Simulation summary

r²SCAN+D4 gives Ga3Al2Bi3Sb2 in C2 a volume per atom of 30.5 Å3/atom.
LAK predicts that La2Ni3P4 in P-4m2 has a DOS near EF (about ±0.2 eV) of 0.389 states/eV per atom.
HSE predicts that MgTa2C in R-3m has an E_f of -0.37 eV/atom.
r²SCAN predicts that In3AlNSb3 in Amm2 (+3% shear deformation between [010] and [001]) has a minimum optical phonon frequency ω_min at the Γ point (imaginary modes negative) of 37.33 cm⁻¹.
r²SCAN gives Zn2CdHgS3Se in Amm2 (+1.5% (100) biaxial strain) a volume per atom of 23.6 Å3/atom.
r²SCAN gives Cs2Li4PSb in Pmm2 a conduction-band effective mass of 0.29 m_0.
HSE predicts that In3NPAs in P3m1 (at 2 GPa) has a DOS near EF (about ±0.2 eV) of 0.075 states/eV per atom.
optB88-vdW gives Hf2SbAsBi2 in P4mm an energy of mixing ΔE_mix (reference states: HfAsBi and HfSbBi, both in space group P4/nmm) of 29.74 meV per atom.
M08-HX gives CdZn3SeTe3 in Amm2 (+0.5% (010) biaxial strain) a calculated min. direct gap of 4.199 eV.
r²SCAN+rVV10 gives Cu2CdSiTe3Se in Cm an orientationally averaged effective hole mass (harmonic average) of 0.210 m_0.
HSE predicts that K4ZnSb2 in R-3m (+2% (10-10) biaxial strain) has a volume per atom of 44.9 Å3/atom.
r²SCAN+rVV10 predicts that gold monoselenide (AuSe) in C2/m has a DOS near EF (about ±0.4 eV) of 0.092 states/eV per atom.